First-principles data

thermally driven ALD of Rh on Rh(111) with rhodium 2,4-pentanedionate, Rh(C5H7O2)3, followed by H2O, doses: 10 Pa for 2 s then 100 Pa for 10 s, with 5 s purges, acac: acetylacetonate
functional: a mean-field microkinetic model on rev-vdW-DF2 (worse than guessing on published processes)
remark: this model missed its lab check; the model has no sink for the precursor's carbon, so any that stays limits growth; rests on which adsorbates are assumed to crowd each other; the precursor may go on decomposing, so the real window may end far lower; the film may be impure
lower bound of the atomic layer deposition temperature window, scanned over 50–400 °C: 275 °C

two-step ruthenium thermal ALD on a Ru(0001) substrate with a (p-cymene)Ru(TMM)–H2O pulse sequence, doses: 10 Pa for 2 s then 100 Pa for 10 s, with 5 s purges, cymene: p-cymene, tmm: trimethylenemethane
functional: a mean-field microkinetic model on optB88-vdW//rev-vdW-DF2 (worse than guessing on published processes)
remark: this model missed its lab check; the model has no sink for the precursor's carbon, so any that stays limits growth; the window has gaps
lower bound of the atomic layer deposition temperature window, scanned over 50–400 °C: 300 °C

thermal ALD of Ir on Ir(111) using Ir(EtCp)(CHD) and O2, doses: 10 Pa for 2 s then 100 Pa for 10 s, with 5 s purges, chd: 1,3-cyclohexadiene
functional: a mean-field microkinetic model on optB88-vdW//rev-vdW-DF2 (worse than guessing on published processes)
remark: this model missed its lab check; the model has no sink for the precursor's carbon, so any that stays limits growth
lower bound of the atomic layer deposition temperature window, scanned over 50–400 °C: 300 °C